First-principles data

A (101) slab of NaTlO2 (space group No. 141) (8.5 Å thin film) was studied in MACE-MPA-0 (machine-learned potential), where its γ_surf equals 0.5 J/m2.

Within HLE17, a (010) slab of GaAl2As3 (space group No. 36) (10.4 Å thin film) is found to have a computed minimum direct band gap of 2.006 eV.

NiGaSn (space group No. 216) was studied in HSE06, where its density of states within about 0.4 eV of the Fermi energy equals 0.268 states/eV per atom.

A (101) slab of SrLa4 (space group No. 139) (11.0 Å thin film) was studied in optB88-vdW, where its computed band gap equals 0.0 eV.

Within PBEsol, a Ru atom occupying a Fe lattice site in CuAl2-type iron digermanide (1 out of 8) is found to have a density of states within about 0.4 eV of the Fermi energy of 0.554 states/eV per atom, a spin polarization near EF of -29.59 %, a net spin magnetic moment per cell of 7.862 μB and a largest local spin magnetic moment μ_spin of 1.379 μB.

Within LDA, Ti5AuIn4 (space group P4/mmm) (remark: doubtful: it includes the strain energy of another functional's geometry) is found to have a ΔHf of -0.3 eV/atom.

Ti2NbAl3 (space group No. 164) was studied in mBEEF, where its density of states within about 0.4 eV of the Fermi energy equals 0.640 states/eV per atom.

indium vanadate (space group No. 88) was studied in SCAN, where its ΔHf equals -2.3 eV/atom.

Within HSE06, a (101)-oriented film of Hf5AlPb2 (thickness ≈ 7 Å, Bi substituted for the outermost Pb) is found to have a density of states within about 0.2 eV of the Fermi energy of 0.596 states/eV per atom.

Within HSE06, a neutral missing Ca atom in Ca2Ni4ZnP3 (space group No. 115) (30 atoms/cell) is found to have a density of states within about 0.4 eV of the Fermi energy of 0.356 states/eV per atom.

Within PBEsol, BaMgAuSiGe (space group C2221) (remark: doubtful: it relaxed to a cell whose proportions differ from the given one's by over 8%) is found to have a computed band gap of 0.0 eV.

Within HSE06, a (010) slab of Au5Cu (space group No. 38) (4.3 Å thin film) is found to have a computed band gap of 0.0 eV.

A (11-20) slab of RbK5P2 (space group No. 156) (14.1 Å thin film) was studied in HSE06, where its ionization potential (IP) equals 2.3 eV.

A (001) slab of ScTi3 (space group No. 59) (10.4 Å thin film) was studied in HISS, where its density of states within about 0.2 eV of the Fermi energy equals 0.855 states/eV per atom.

Within LDA, a neutral Sb-on-Te antisite (next to 2 Bi and 4 Sb) in BiSb5Se6Te3 (space group No. 1) (30 atoms per supercell, pure elements as reference) (remark: doubtful: it includes the strain energy of another functional's geometry) is found to have a defect formation energy of 1.0 eV.

A Ni atom occupying a Cu lattice site (4-fold site) in Sr3Cu9Al2 (space group No. 12) (1 out of 18) was studied in r2SCAN, where its density of states within about 0.4 eV of the Fermi energy equals 0.420 states/eV per atom.